Computed values

We ran rev-vdW-DF2//r2SCAN+rVV10 on β-Si3N4(0001) with 6.0 OH and 6.0 NH per nm², after replacing 4.0 OH per nm² by Br (simulation cell with a 1.50 nm² cross-section parallel to the surface) (remark: the starting surface has a lower form) and found that its shift of the vacuum level from the unmodified surface (against the potential deep in the slab) is -0.22 eV.

When a ruthenium-on-zirconium substitution in monoclinic zirconium(IV) oxide (space group P21/c, monoclinic) (charge +2, spin 1, about C1 symmetry, nucleus: O with 1 Ru at 1.84 Å and 2 Zr at 2.29 to 2.30 Å, 1.84 Å from the atom with the most spin) is calculated with HSE06 hybrid DFT (remark: the ground state is unsure), the net p spin on the atom (in its PAW sphere) is 0.153 electrons.

When a magnesium-on-aluminum substitution paired with a magnesium-on-aluminum substitution in aluminium nitride (spin-1/2 center with charge -1, near-Cs symmetry) is calculated with PBEsol on HSE06 geometries, the net spin on all the Al atoms is 0.01 electrons, the net spin on all the Mg atoms is 0.03 electrons and the net spin on all the N atoms is 0.96 electrons.

We ran r2SCAN meta-GGA on a sulfur interstitial defect in titanium trialuminide (space group I4/mmm, tetragonal) (in equilibrium with H2S and H2 at 1 bar each, compound phases excluded) (remark: not checked against measurements) and found that its log10 of the solubility in S atoms per host atom (100 °C) is -32.8, its log10 of the solubility in S atoms per host atom (400 °C) is -19.6 and its log10 of the solubility in S atoms per host atom (800 °C) is -13.3.